[r²SCAN+rVV10//rev-vdW-DF2] elementary step CH3CH(CH3)OH* → CH3C(CH3)OH* + H* on CH2CHCHCH2-covered Mo(110) with 1.8 preadsorbed CH2CHCHCH2 per nm², periodic surface cell of 1.12 square nanometres (remark: the same calculation in rev-vdW-DF2 missed its lab check on clean surfaces' barriers; the layer has a lower arrangement that the search missed): intrinsic activation energy of the surface step, from the adsorbed reactant = 1.01 eV, ΔE_TS relative to the clean surface (gas-phase reference for both) = 0.33 eV
[rev-vdW-DF2] reaction Ru(CH2CHCHCH2)(PhEt)* → Ru(CH2CHCHCH2)* + PhEt* on Ru(0001) precovered with 10.1 H per nm², 1.59 nm² cell, PhEt: ethylbenzene (remark: this method missed its lab check on clean surfaces' barriers; an adsorbate's ring lies on the surface, and has nearly left its metal; the search may have missed a lower arrangement of the layer): intrinsic activation energy of the surface step, from the adsorbed reactant = 0.18 eV
[RPBE//rev-vdW-DF2] the reaction Al(CH3)2* → Al(CH3)* + CH3* on Al-terminated Ni2Al3(10-11): intrinsic activation energy of the surface step, from the adsorbed reactant = 0.00 eV
[r²SCAN+rVV10//rev-vdW-DF2] IrF6(ads) → IrF5(ads) + F(ads) on Ir(211) at a B precoverage of 3.7 nm⁻², periodic surface cell of 1.09 square nanometres (remark: the same calculation in rev-vdW-DF2 missed its lab check on clean surfaces' barriers; further bonds break past the saddle): intrinsic activation energy of the surface step, from the adsorbed reactant = 0.16 eV, energy of the activated complex relative to the reactant in the gas phase = -4.45 eV
[RPBE//rev-vdW-DF2] reaction Rh(cod)(Cp)* → Rh(cod)* + (Cp)* on Rh(211) precovered with 7.3 CO per nm², 1.78 nm² cell, cod: 1,5-cyclooctadiene (remark: an adsorbate's ring lies on the surface, and has nearly left its metal; the reactant is unbound in this method, so this means little): intrinsic activation energy of the surface step, from the adsorbed reactant = 0.52 eV
[optB88-vdW//rev-vdW-DF2] surface reaction AlI3(ads) → AlI2(ads) + I(ads) on Al/Ni-terminated NiAl(110) initially covered with 7.5 Cl adatoms per nm², periodic surface cell of 0.94 square nanometres (remark: the same calculation in rev-vdW-DF2 missed its lab check on clean surfaces' barriers; it may split as it lands; the saddle has no imaginary mode on a rigid slab): intrinsic activation energy of the surface step, from the adsorbed reactant = 0.45 eV